{"compound": "Tl2WO4", "space_group": "Pnma", "method": "r²SCAN", "energy of formation [eV per atom]": -1.75, "expt.": "Tl2WO4 (phase not stated): formation enthalpy = -1159 kJ/mol (298 K)"}
{"compound": "Ga2S3", "space_group": "Cmc2_1", "method": "r²SCAN", "energy of formation [eV per atom]": -0.80, "expt.": "Ga2S3 (Cc): formation enthalpy = -122.8 kcal/mol (298 K)"}
{"compound": "ordered Cd0.5Zn0.5As2", "space_group": "P2_1/c", "method": "r²SCAN+rVV10", "energy of formation [eV per atom]": -0.17}
{"compound": "GdMo5O8", "space_group": "P21/c", "method": "r²SCAN+U", "energy of formation [eV per atom]": -1.99}
{"compound": "Rb2WO2F4", "space_group": "Ama2", "method": "r²SCAN", "energy of formation [eV per atom]": -2.89}
{"compound": "CaNbN2", "space_group": "R-3m", "method": "r²SCAN", "energy of formation [eV per atom]": -1.38}
{"compound": "CsTlCu2Ge2Se6", "space_group": "P4cc", "method": "HSE", "energy of formation [eV per atom]": -0.51}
{"compound": "ZnInGaGeAs4", "space_group": "Pc", "method": "HSE", "energy of formation [eV per atom]": -0.30}
{"compound": "Ca2InO(OH)3", "space_group": "R3m", "method": "r²SCAN", "energy of formation [eV per atom]": -1.93}
{"compound": "BiSb3SiTe3", "space_group": "C2/m", "method": "r²SCAN+rVV10", "energy of formation [eV per atom]": -0.11}
{"compound": "CsNbO2F2", "space_group": "Amm2", "method": "r²SCAN", "energy of formation [eV per atom]": -3.11}
{"compound": "AgInS2", "space_group": "P3m1", "method": "r²SCAN", "energy of formation [eV per atom]": -0.55}